Computed values

short-circuited MoN/wz-Al0.86Sc0.14N/MoN heterostructure (N-terminated electrodes, all layers (0001)-oriented), 8 cation planes thick, ordered alloy with zigzag chains of the rarer cation, NiAs-type MoN strained to fit the film, abrupt single-domain model, at the interface that the polarization points away from / r2SCAN+rVV10 (remark: not checked against measurements; an electrode reconstructed) / areal density of contacts from the film's N to the electrode's N 8.2 per nm² / shortest length of contacts from the film's N to the electrode's N 1.40 Å / mean length of contacts from the film's N to the electrode's N 1.41 Å / areal density of contacts from the film's Al to the electrode's N 3.3 per nm² / shortest length of contacts from the film's Al to the electrode's N 1.98 Å / mean length of contacts from the film's Al to the electrode's N 2.02 Å